Computed values

At the LDA level, polar orthorhombic (Pca21) Hf0.5Zr0.5O2 ((111) film at +3% biaxial strain, one quasi-random Hf16Zr16O64 cell, uniform polarization reversal through the tetragonal structure) (remark: not checked against measurements; the tetragonal structure is no minimum here, so the path may pass by others) shows a c-axis spontaneous polarization, half the polarization change on switching of 47.7 μC/cm².
At the LDA level, a rutile TiO₂ supercell (8 formula units) containing 1 interstitial H plus 1 Al substituting for Ti (most stable configuration found, fully relaxed cell, P1 symmetry, parent rutile axes a ≤ b, monodomain response at 0 K and fixed strain) (remark: the same calculation in r2SCAN+rVV10 missed its lab check; undoped rutile TiO2 comes out much too soft) shows an average static dielectric constant of 119, an a-axis static dielectric constant of 101, a b-axis static dielectric constant of 133 and a static εr along c of 123.